Simulation summary

Compound	Symmetry	Functional	Energy of formation [eV/atom]
LiCuMnS2	#93	DFT-r2SCAN	-0.9